{"compound": "CuZn2GaTe4", "space_group": "I-4", "method": "HSE06", "calculated band gap E_g [eV]": 1.54}
{"compound": "BaNi2P4", "space_group": "Cmce, orthorhombic", "method": "r2SCAN", "density [g cm⁻³]": 5.09, "decomposition energy (negative if stable) [meV atom⁻¹]": 24, "cohesion energy [eV/atom]": 4.29, "total DOS at the Fermi energy [per eV per atom]": 0.34}
{"compound": "Ba2LaGaTe5", "space_group": "Cmc21, orthorhombic", "method": "r2SCAN+rVV10", "ΔH_f [eV/atom]": -1.58}
{"compound": "Rb2CuF4", "space_group": "Cmce", "method": "r2SCAN", "remark": "the magnetic order is undecided", "net magnetic moment μ [μ_B/atom]": 0.14}
{"compound": "RbAuCl2", "space_group": "I4/mcm", "system": "start: r²SCAN", "method": "G0W0@r2SCAN", "lowest direct E_g^QP (G0W0 from r2SCAN) [eV]": 5.84, "energy difference between the lowest direct and fundamental quasiparticle gaps (G₀W₀, r²SCAN starting point) [eV]": 0.76}
{"compound": "LiAg2SI", "space_group": "Fmm2, orthorhombic", "method": "HSE06", "calculated band gap E_g [eV]": 1.51}
{"compound": "SrEuSi4", "space_group": "I-4m2", "method": "r2SCAN", "maximum on-site magnetic moment [μB]": 6.75, "μ_0M_s [T]": 0.00, "magnitude of the spin polarization at the Fermi level [%]": 0.0, "energy by which FM order is favored over the best competing order [meV per magnetic atom]": -10}
{"compound": "Na13Zn4As3", "space_group": "P-6m2, hexagonal", "method": "PBE", "density [g cm⁻³]": 2.31, "cohesion energy [eV/atom]": 1.57, "total DOS at the Fermi energy [per eV per atom]": 0.23}
{"compound": "Mo2MnB4", "space_group": "Immm, orthorhombic", "method": "r2SCAN", "volume per atom [A^3/atom]": 9.4}
{"compound": "MgMn3CrO8", "space_group": "Cm", "method": "r2SCAN+U", "remark": "the magnetic order is undecided", "maximum on-site magnetic moment [μB]": 3.35, "μ_0M_s [T]": 0.00, "energy by which FM order is favored over the best competing order [meV per magnetic atom]": -5}
{"compound": "YCr4P2", "space_group": "P42/mnm", "method": "r2SCAN", "ΔH_f [eV/atom]": -0.61}
{"compound": "TiPtSi", "space_group": "Pnma", "method": "r2SCAN", "density [g cm⁻³]": 10.17, "decomposition energy (negative if stable) [meV atom⁻¹]": -128, "cohesion energy [eV/atom]": 6.08, "total DOS at the Fermi energy [per eV per atom]": 0.14}
{"compound": "BaIn2Cl6", "space_group": "P-6c2, hexagonal", "method": "r2SCAN", "density [g cm⁻³]": 3.17, "decomposition energy (negative if stable) [meV atom⁻¹]": 92, "cohesion energy [eV/atom]": 3.36}
{"compound": "Tb2Ir2CuAl", "space_group": "C2/m", "method": "r2SCAN", "volume per atom [A^3/atom]": 17.6}
{"compound": "MoBr3", "space_group": "Pmmn, orthorhombic", "experimental value": "MoBr3 (phase not stated): formation enthalpy -284 kJ/mol (298 K)", "method": "r2SCAN+rVV10", "ΔH_f [eV/atom]": -0.77}
{"compound": "CaCl2", "space_group": "Fm-3m", "experimental value": "CaCl2 (C35, Pnnm): density 2.152 g/cm³; CaCl2 (Pnnm): band gap 10.5 eV (single crystal, XPS and quantum yield)", "method": "HSE06", "calculated direct band gap [eV]": 6.29, "density [g cm⁻³]": 2.43}